PBEsol on HSE06 geometries run on diamond-cubic germanium [Fd3̄m], Fe interstitial, at the measured lattice, charge +1, spin 3/2, about C3v symmetry, nucleus: Ge with 4 Ge at 2.45 to 2.53 Å and 1 Fe at 2.79 Å, 2.79 Å from the atom with the most spin, mean of 3 alike finished: spin density integrated over the atom's Voronoi cell = 0.013 electrons
DD-PBE0 on HSE06 geometries run on alpha-quartz SiO2 [P3221], Ge on Si's site next to interstitial K, charge 0, spin 1/2, about C1 symmetry, nucleus: Si with 4 O at 1.60 to 1.65 Å, 3.3 Å from the atom with the most spin (remark: this charge is never the stable one) finished: spin density integrated over the atom's Voronoi cell = 0.003 electrons
PBEsol on HSE06 geometries run on beta-silicon nitride [P6₃/m], Tc substituting for Si, charge +1, spin 1, about Cs symmetry, nucleus: Si with 4 N at 1.72 to 1.76 Å, 3.23 Å from the atom with the most spin, mean of 2 alike finished: spin density integrated over the atom's Voronoi cell = 0.014 electrons
PBEsol on HSE06 geometries run on baddeleyite-type hafnium oxide, Li–Y complex (Liᵢ–Y_{Hf}), charge +1, spin 1/2, about C1 symmetry, nucleus: Hf with 7 O at 2.04 to 2.20 Å, 2.1 Å from the atom with the most spin (remark: a lower, rearranged state exists) finished: spin density integrated over the atom's Voronoi cell = -0.011 electrons